Calculated properties

Y on Al's site next to Zn on Al's site in alpha-Al2O3 in R-3c (in its lowest form at each charge) was studied in DD-r2SCAN (remark: the supercell may bias an open shell's anisotropy; not checked against measurements), where its formation energy sensitivity to equibiaxial tensile strain in the (001) plane for the defect with charge 0, ∂E<sub>form</sub>/∂ε equals -598 meV/%, its strain derivative of the defect formation energy for uniaxial stress along [100] (tensile strain positive), charge state 0, minimum over defect orientations equals -247 meV/% and its maximum ∂E<sub>form</sub>/∂ε over orientations, uniaxial tension along [100] with lateral relaxation, charge state 0 equals -183 meV/%.

Within r2SCAN meta-GGA, the vacancy–Sn complex (V<sub>O</sub>–Sn<sub>Si</sub>) in α-quartz SiO<sub>2</sub> (in its lowest form at each charge) (remark: the supercell may bias an open shell's anisotropy; not checked against measurements) is found to have a formation energy shift per percent of tensile biaxial (001) strain, q = -1, at E<sub>F</sub> = E<sub>V</sub> of -48 meV/%, a strain sensitivity of the defect formation energy under [100] uniaxial tensile stress, signed minimum over orientations (q = -1, Fermi level at VBM) of -39 meV/% and an upper limit over orientations of the formation energy vs. tensile strain slope, uniaxial stress along [100], charge -1, Fermi energy at the valence band edge of -7 meV/%.